DFT results

- LiThNSe (R-3m), +6.75% shear strain between [11-20] and [1-100]: r2SCAN meta-GGA lowest optical phonon at the zone centre (negative if imaginary) 82.49 cm⁻¹
- tetragonal MgPRb (P4/nmm, #129): GGA-PBEsol lowest optical phonon at the zone centre (negative if imaginary) 74.03 cm⁻¹, mean electronic relative permittivity 6.279, mean lattice thermal conductivity at 300 K 3.387 W/(m K), lattice thermal conductivity across the c axis at 300 K 4.417 W/(m K), lattice thermal conductivity along the c axis at 300 K 1.327 W/(m K), mean lattice thermal conductivity at 300 K with a single isotope of each element 3.430 W/(m K)
- triclinic GaLa<sub>3</sub>O<sub>12</sub>Sc<sub>4</sub> (P-1, #2): MACE-MPA-0 (machine-learned potential) lowest optical phonon at the zone centre (negative if imaginary) -95.78 cm⁻¹
- PtAu2In (I-4m2): GGA-PBEsol lowest optical phonon at the zone centre (negative if imaginary) 64.10 cm⁻¹, resistivity from phonons at 300 K (in the basal plane) 12.63 μΩ cm, resistivity from phonons at 300 K (along c) 6.877 μΩ cm, electron-phonon coupling constant λ 0.353, electrons' mean free path at 300 K 12.30 nm
- orthorhombic GaScTe<sub>3</sub> (Cmc2<sub>1</sub>, #36): PET-OMat-S+D3(BJ) (machine-learned potential) lowest optical phonon at the zone centre (negative if imaginary) 36.52 cm⁻¹
- monoclinic PbSiSnSr<sub>2</sub> (Pm, #6): GGA-PBEsol lowest optical phonon at the zone centre (negative if imaginary) 49.94 cm⁻¹
- Cd4SSeTe2 (P-42m), +6.75% shear strain between [001] and [100]: PET-OMAD-S+D3(BJ) (machine-learned potential) lowest optical phonon at the zone centre (negative if imaginary) 30.21 cm⁻¹
- tetragonal Al<sub>4</sub>Co<sub>3</sub>Ir (P4/mmm, #123): PET-OMat-S (machine-learned potential) lowest optical phonon at the zone centre (negative if imaginary) 98.86 cm⁻¹